DFT results

compound  symmetry  case  theory  remark  average electron effective mass [m_e]  measured
CsKLaBiS4  P2/m  -  r2SCAN  doubtful  0.47  -
rhombohedral BiZnPTe  R-3m  -  vdW-DF-C09  doubtful  0.24  -
orthorhombic TlPbIBr2  Cmc2_1  -  AM05  -  0.45  -
monoclinic Ga2SnGeO7  Cm  in the In2SnGeO7 lattice  SG4  -  0.18  -
tetragonal LuAgOSe  P4/nmm  -  r2SCAN  -  0.20  -
post-perovskite CaPtO3  -  -  PBEsol  -  1.03  -
Cu8SiGe3S12  P1  -  r2SCAN  -  0.96  -
α-tungsten hexachloride  -  -  rev-vdW-DF2  doubtful  1.01  -
cubic neon (Ne)  Im-3m  -  HSE06+D3  -  0.77  Ne (solid, Fm-3m): electron mass = 0.5 m_e (from Wannier series of methyl iodide impurity, impurity absorption spectra)
orthorhombic Zn3SeTe2  C222  under biaxial strain of +1.5% in the (001) plane  r2SCAN  -  0.08  -
OsO4  I-42m  at 4 GPa  HSE06+D3  -  1.58  -
K2Li4UO6  P-3m1  -  PBEsol+U+D3(BJ)  doubtful  2.37  -
monoclinic In3GaV4O16  C2  -  r2SCAN  doubtful  2.60  -
monoclinic Mg2Pb3GeSn2S8  C2/m  -  r2SCAN  doubtful: the gap is so narrow that the bands may be inverted  0.17  -
cesium silver bismuth chloride double perovskite  Fm-3m  under biaxial strain of -2.25% in the (001) plane  HSE06  -  0.37  -
orthorhombic Ga2BN3  Imm2  -  revTPSS  -  0.26  -